Simulation summary

Compound & Space group & Case & Method & Remark & Result \\
\hline
Sn2CuIn & P4/mmm & - & DFT-HSE06 & doubtful: it includes the strain energy of another functional's geometry & formation enthalpy 0.22 eV per atom \\
MgCd2Nd & Fm-3m & - & MACE-MPA-0 (machine-learned potential) & - & formation enthalpy -0.34 eV per atom \\
MoPt2Au2 & P-3m1 & +1% uniaxial strain along [1-100] & HISS & - & calculated energy band gap 0.00 eV \\
cubic perovskite SrWO$_3$ & - & - & DFT-r2SCAN & - & crystallographic density D$_x$ 8.421 g cm⁻³; average nearest-neighbor distance 2.154 Å; lattice parameter along the a axis 3.979 Å; average distance between W and its 6 nearest neighbours 1.989 Å \\
tetragonal titanium arsenide (TiAs) & P4/nmm & - & DFT-PBEsol & - & mean atomic volume 16.5 Å³ per atom \\
orthorhombic Hf$_5$Sc$_3$In & Fmm2 & - & r2SCAN-L & - & mean atomic volume 22.6 Å³ per atom \\
Cd4SSe3 & Pm & - & DFT-HSE06 & - & calculated energy band gap 1.64 eV \\
rhombohedral rhenium diboride (ReB$_2$) & R$\bar{3}$m & - & DFT-PBEsol & - & calculated energy band gap 0.00 eV \\
CuAlCOCl4 & P-1 & -1% uniaxial strain along [100] & rVV10 & - & E(ε) − E(0) 0.142 meV/atom; σ (uniaxial, tension positive) -0.211 GPa \\
orthorhombic CaNiSe$_2$ & Cmcm & - & DFT-HSE06 & doubtful & calculated direct band gap 0.722 eV \\
tetragonal La$_2$AsSe & P4/mmm & - & N12 & - & calculated energy band gap 0.00 eV \\
orthorhombic CdPtSn$_2$O$_6$ & Cmmm & under 1.5 GPa & r2SCAN+rVV10 & - & density of states within about 0.2 eV of the Fermi energy 0.062 states/eV per atom \\
tetragonal NbSe$_4$ & P4/mcc & - & DFT-HSE06 & - & mean atomic volume 22.2 Å³ per atom \\
Rb3SeO4F & P-43m & - & DFT-HSE06 & - & crystallographic density D$_x$ 3.554 g cm⁻³; average nearest-neighbor distance 2.204 Å; lattice parameter along the a axis 5.804 Å; ⟨d$_{NN}$⟩ (Rb site, 6-fold coordination) 2.913 Å \\
tetragonal ordered Mg$_{0.5}$Cd$_{0.5}$Te & P$\bar{4}$m2 & biaxial ε$_∥$ = +1.2%, (001) plane & DFT-HSE06 & - & calculated direct band gap 2.247 eV; E(ε) − E(0) 1.007 meV/atom; average in-plane normal stress (+ tensile, − compressive) 0.471 GPa \\
tetragonal TiPt$_6$Pd & P4/mmm & - & DFT-r2SCAN & - & mean atomic volume 15.1 Å³ per atom \\